DFT results

DFT (r2SCAN) run on β-Si3N4, Ge replacing Si next to a Si vacancy, charge -2, on the N site with 3 Si at 1.73 Å, atom: N with 2 Si at 1.62 to 1.63 Å, 1.9 Å from the defect finished: net Bader charge on N in the ground state = -2.24 e, change in N Bader charge relative to the perfect crystal = 0.09 e